Simulation summary

crystal, symmetry, system, method, remark, result, expt.
gaseous AlMe2(NMe2), -, name: (dimethylamido)dimethylaluminium, ωB97M-V//ωB97X-D3(BJ), the ion is at best metastable, root-mean-square orbital radius r_rms of the excess electron (relaxed anion) 2.8 angstrom, -
the aqueous cleavage of the Si-O bond of Si(OSiH3)2F-OSiH3 (a cluster model of SiO2) by NH2O⁻, -, "3 further explicit waters, etchant at 1 mol/L, associative path", LC-ωPBE-D3(BJ)/SMD//B3LYP-D4, this method missed its lab check, Δ‡G at 25 °C (greatest increase from the reactants or any preceding local minimum) 56.9 kJ/mol; log10 of the Eyring rate constant per bond (s⁻¹) at 25 °C and 1 M etchant 2.8, -
clean W(110) surface, -, "bis(cyclopentadienyl)dimethylhafnium adsorbed on a full inhibitor layer of (dimethylamino)trimethylsilane (bound by SiMe3(NMe2) → SiC5H14N* + ½ H2; 2.0 per nm²), less one molecule per cell,, cell footprint 1.48 nm²", transition-state theory on rev-vdW-DF2//r²SCAN+rVV10, not checked against measurements; with estimated vibrations, Arrhenius activation energy of molecular desorption at 250 °C 1.75 eV; log10 of the rate coefficient for molecular desorption in s⁻¹ at 150 °C -0.5; log10 of the rate coefficient for molecular desorption in s⁻¹ at 250 °C 3.5; log10 of the rate coefficient for molecular desorption in s⁻¹ at 350 °C 6.2, -
a-InGaZnO (In:Ga:Zn = 4:1:1), -, "In atom (bonded to 6 O at 2.12 to 2.61 Å), pristine, quenched model 3", LAK on r²SCAN geometries, "such values missed their lab check, which had only other elements; a learned potential made the glass; the sign means little, as η is near 1", nuclear quadrupole interaction constant C_Q(¹¹⁵In) -155 MHz, -
LiAl, Fd-3m, Al on Li's site paired with one Li vacancy, DFT-r2SCAN, not checked against measurements, "binding energy of the complex (Li vacancy and Al on Li's site, positive means attraction) 0.05 eV", -
gas-phase dissociative electron attachment e⁻ + ZrF2(NMe2)2 → ZrF(NMe2)2 + F⁻, -, -, r²SCAN-D4//ωB97X-D3(BJ), not checked against measurements, thermodynamic threshold energy at 0 K 3.36 eV, -
gaseous Si(NMe2)3(OiPr)⁺, -, "doublet, cation of: tris(dimethylamino)(isopropoxy)silane", ωB97X-D3(BJ), -, ZPVE 9.531 eV, -
the aqueous cleavage of the Si-O bond of Si(OH)3-OSiH3 (a cluster model of SiO2) by OH⁻ with N(CH3)4⁺, -, "3 further explicit waters, etchant at 1 mol/L, its parts already together, associative path", ωB97M-V/SMD//B3LYP-D4, this method missed its lab check; the change with temperature is unreliable, Δ‡G at 80 °C (greatest increase from the reactants or any preceding local minimum) 53.9 kJ/mol; base-10 logarithm of the per-bond Eyring rate in s⁻¹ at 80 °C and a pre-associated etchant concentration of 1 mol L⁻¹ 4.9, -
regular Si-N bond near the interface of nitrided SiO2 on the polar faces of 4H-SiC, -, "0.3 Å into the amorphous SiO2 from interface 1, the Si face, (0001), of 4H-SiC against nitrided SiO2, total charge 0, reaction: Si-N + H2 → Si-H + H-N", DFT-r2SCAN, "one path at one site in one model; more than one step, with one saddle converged; only H's modes are counted, with one too many at the saddle; not checked against measurements", "ΔZPE of the forward barrier for H 0.111 eV; ZPE(TS) − ZPE(initial state), D isotope 0.078 eV; ZPE(transition state) − ZPE(final state) for hydrogen -0.031 eV; change in reverse barrier height due to zero-point energy, D case -0.022 eV; reaction-energy shift from zero-point motion for ¹H 0.142 eV; ΔE_ZPE (reaction, D) 0.100 eV", -
amorphous SiO2, -, "one Xe atom, at one cell's bottleneck, in a ring of 9 Si and 9 O atoms, centred 2.59 Å from the nearest atom of the undisturbed glass, closest contact Xe to O 2.93 Å", transition-state theory on r²SCAN+rVV10, not checked against measurements; a learned potential made the glass; uncertain by an order of magnitude or more; a real film may be far more permeable, "log_10 of the 25 °C dilute-gas permeability through that cell, expressed in mol s⁻¹ m⁻¹ Pa⁻¹ -26.4; log_10 of the 200 °C dilute-gas permeability through that cell, expressed in mol s⁻¹ m⁻¹ Pa⁻¹ -21.9; log_10 of the 400 °C dilute-gas permeability through that cell, expressed in mol s⁻¹ m⁻¹ Pa⁻¹ -19.6; log_10 of the 900 °C dilute-gas permeability through that cell, expressed in mol s⁻¹ m⁻¹ Pa⁻¹ -17.3", -
Hf0.5Zr0.5O2 (Pca2₁) doped with Ge at 6.25% of the cation sublattice, -, "Hf15Zr15Ge2O64 SQS (one configuration), (001) film, in-plane strain -1% biaxial, single domain, long axis labelled 1, polarization axis labelled 3 with its sense taken from the fluorite parent", DFT (LDA), not checked against measurements, "effective piezoelectric coefficient d33,f of a clamped film along the film normal -3.72 pm/V", -
free pair of neutral magnesium and calcium atoms, -, "lowest state found, E(AB) − E(A) − E(B)", scalar-relativistic r²SCAN, not checked against measurements, pair potential V(r) at r = 0.125 Å 11913.5 eV; pair potential V(r) at r = 0.15 Å 8688.2 eV; pair potential V(r) at r = 0.2 Å 5009.6 eV; pair potential V(r) at r = 0.25 Å 3141.7 eV; pair potential V(r) at r = 0.3 Å 2122.0 eV; pair potential V(r) at r = 0.35 Å 1525.0 eV, -
otherwise H-passivated Si(111) surface, -, "reaction Ge2H6(g) → GeH3* + GeH3* (dissociative adsorption) at two neighbouring top atoms (bare Si and bare Si), cell cross-section 1.15 nm² parallel to the surface", r²SCAN+rVV10, -, "product Ge–Si distance for the shorter of the two bonds formed in the reaction 2.38 angstrom; R_Ge–Si (product, longer of two bonds formed) 2.38 angstrom", -
decomposition of surface-bound SiBr3CH3 to surface-bound SiBr3 and CH3 on silicon-terminated tetragonal WSi2(112), -, -, harmonic transition-state theory on RPBE//rev-vdW-DF2, -, "log10 of the reverse rate constant in s⁻¹ at 300 °C, per site at unit coverages -10.9; reactive sticking coefficient at 300 °C (log10) -19.9", -
interstitial H in amorphous In2O3, -, -, DFT-HSE06, "a learned potential made the glass; not checked against measurements; leaves out levels buried in the valence band; some of its traps are shallow in r2SCAN, and may ionise in a larger cell", "standard deviation over sites of the filled Kohn-Sham defect level (charge -1, as a hydroxyl beside two trapped electrons) 0.32 eV", -
an isolated pair of neutral Zr and Pt atoms, -, "lowest electronic state found, relative to the separate atoms", scalar-relativistic CCSD(T), "not checked against measurements; lacks spin-orbit coupling, which matters here", pair potential V(r) at r = 1.1 Å 145.6 eV; pair potential V(r) at r = 1.2 Å 88.99 eV; pair potential V(r) at r = 1.3 Å 53.93 eV; pair potential V(r) at r = 1.4 Å 31.80 eV; pair potential V(r) at r = 1.5 Å 17.72 eV; pair potential V(r) at r = 1.6 Å 8.684 eV, -
amorphous In-Zn oxide (In:Zn = 5:1), -, "O atom (bonded to 4 In at 2.10 to 2.26 Å), defect-free, quenched sample 1", HSE06 on r²SCAN geometries, such values missed their lab check; a learned potential made the glass, ¹⁷O quadrupolar coupling constant C_Q -2.77 MHz, -
Pd2Si, P-62m, "(10-10) surface, outer planes as cut: Si/Pd/Pd/Si at depths of 0.0/0.3/1.5/1.9 Å", rev-vdW-DF2, not checked against measurements, work function Φ 4.91 eV, Pd2Si (P-62m): work function = 5.1 eV (approximate mid-value of reported values)
zinc-blende gallium arsenide, "F-43m, #216", "N(As) defect, 1 × 10²⁰ neutral defects per cubic centimeter", HSE06 (partly with r²SCAN force constants) + T-matrix and Boltzmann transport, the same calculation in r2SCAN missed its lab check, κ_lat at 300 K with the defects modeled as pure mass disorder 39.2 W/mK; lattice thermal conductivity at 300 K with defect scattering from force-constant changes only 36.0 W/mK, -
nickel, "Fm-3m, #225", "atomic sulfur adsorbed on the (111) surface, unreconstructed (557) slab with close-packed, square-faceted steps and 12.0 Å terraces, 1 S per 7.3 Å of step length, occupying a 3-fold hcp hollow at the step with 2 step-edge and 1 terrace Ni neighbors", DFT-PBEsol, -, local magnetic moment on S 0.0 μ_B, -
one Mo adatom on Mo(110) with substitutional Cr at x = 0.25 in the first atomic layer, -, -, DFT-PBEsol, the same calculation in r2SCAN+rVV10 missed its lab check on metal adatoms; the added element's arrangement is assumed, adsorption energy relative to the free atom (negative = bound) -6.279 eV, -
Si0.5Ge0.5(100)-(2×1) with one F per dimer atom, -, "etch step (*Si)2GeF2 + HF(g) → (*Si)GeF3 + *SiH (HF breaking the Ge-Si back bond; once the site has reacted with 1 F2), initial first coordination shell of one Ge: F at 1.72, 1.77 Å and Si at 2.39, 2.40 Å, in-plane cell area 1.22 nm²", transition-state theory on rev-vdW-DF2//r²SCAN+rVV10, r2SCAN+rVV10 missed its lab check on barriers; one random arrangement of the alloy, "log10 of the rate of passing over the activation barrier in s⁻¹ per available site, gas reactant at 1 Torr, 25 °C -19.6; log10 of the rate of passing over the activation barrier in s⁻¹ per available site, gas reactant at 1 Torr, 250 °C -10.0; log10 of the rate of passing over the activation barrier in s⁻¹ per available site, gas reactant at 1 Torr, 600 °C -4.7; log10 k_ads→TS (s⁻¹) at 25 °C, adsorbed state as reactant -16.5; log10 k_ads→TS (s⁻¹) at 250 °C, adsorbed state as reactant -4.0; log10 k_ads→TS (s⁻¹) at 600 °C, adsorbed state as reactant 2.7", -
a-InGaZnO (In:Ga:Zn = 5:1:6), -, "Zn atom (bonded to 5 O at 2.00 to 2.14 Å), pristine, quenched model 4", DFT-r2SCAN, such values missed their lab check; a learned potential made the glass, ⁶⁷Zn C_Q -12.4 MHz; EFG asymmetry parameter η 0.47, -
"HNEtMe adsorbed on hydroxylated α-Al2O3(0001), with 15.3 bridging OH per nm²", -, 0.73 intact molecules per nm², ωB97M-V//r²SCAN+rVV10, not checked against measurements, E_ads (negative for stable adsorption) -0.71 eV, -
wurtzite GaN co-doped with Li (12.5% of cation sites) and Zr (25% of cation sites), -, "zero stress, one Ga30Zr12Li6N48 special quasirandom structure (SQS)", DFT-r2SCAN, not checked against measurements, "low-frequency dielectric constant for E ⊥ c, clamped cell 11.46; κ_33 (static, fixed strain) 18.25", -
wurtzite AlN co-doped with Zn (8.33% of cation sites) and Hf (8.33% of cation sites), -, "zero stress, one Al40Zn4Hf4N48 special quasirandom structure (SQS)", r²SCAN+rVV10, -, "low-frequency dielectric constant for E ⊥ c, clamped cell 8.55; κ_33 (static, fixed strain) 11.33", -
NH2NH(a) → NHNH(a) + H(a) on the Ir(111) surface with a preadsorbed fluorine density of 13.6 atoms/nm², -, 1.03 nm² of surface per periodic cell, harmonic transition-state theory on RPBE//rev-vdW-DF2, "the barrier may be too high, as the path starts above the reactants' lowest state", "log10 of the forward rate coefficient in s⁻¹ at 200 °C 0.8; log10 of the forward rate coefficient in s⁻¹ at 300 °C 3.0; log10 of the forward rate coefficient in s⁻¹ at 400 °C 4.6; log10 of the reverse rate constant in s⁻¹ at 300 °C, per site at unit coverages 6.9", -
unsupported 5-cation-layer HfO2 (101) slab cleaved from the centrosymmetric orthorhombic Pbcn phase, -, "indices defined for lattice constants 4.9, 5.7, 5.2 Å, nothing adsorbed", r²SCAN on r²SCAN+rVV10 geometries, not checked against measurements, E_surf (mean of both faces) 1.79 J m-2; energy measured from that of the bulk P21/c monoclinic structure 1005.1 meV per cation; energy of the parent bulk crystal relative to the bulk monoclinic (P21/c) phase 92.7 meV per cation; size of the vacuum-level shift from one face to the other 0.00 eV, -
aqueous oxidation of the Si-H bond of Si(BH3⁻)(SiH3)(OH)-H (a cluster model of silicon with boron) by HO2⁻, -, "reactants plus 3 explicit H2O, etchant conc. 1 M, multistep oxidative route", B3LYP-D4/C-PCM, this method missed its lab check; continuum solvation is poor at so high a charge, ΔG(lower → upper point) at T = 25 °C using the barrier-determining pair from ωB97M-V 93.4 kJ/mol, -
amorphous InGaZnO4 of low density (5.53 g/cm³), -, "O atom (bonded to 1 In and 2 Ga; 3.32 Å from the defect) at interstitial H (charge +1; as a hydroxyl; nearest metals Zn at 2.4 Å, In at 2.6 Å, In at 2.7 Å, Ga at 2.9 Å and In at 3.4 Å)", DFT-r2SCAN, "not checked against measurements; a learned potential made the glass; includes a lasting rearrangement of the glass; without the cell's charged background, about 0.2 eV higher per unit of positive charge; with the core hole its sign may differ", "initial-state contribution to the O 1s binding energy shift from the average over O atoms in the defect-free film 0.81 eV; O 1s BE shift (initial state only, same atom, defective minus pristine) 0.06 eV", -
gas-phase dissociation Y(EtCp)⁺ (rearranged) → Y + EtCp⁺, -, -, ωB97M-V//ωB97X-D3(BJ), not checked against measurements; an atom's spin-orbit lowering may be too small; a ground state's spin is unsure, E_diss at 0 K 6.62 eV, -
the reaction SiClOC(CH3)(CHC(CH3)(O))* → acac* + SiCl* on Si-terminated NiSi2(111), -, acac: acetylacetonate, RPBE//rev-vdW-DF2, -, forward activation barrier from the adsorbed reactant 1.00 eV, -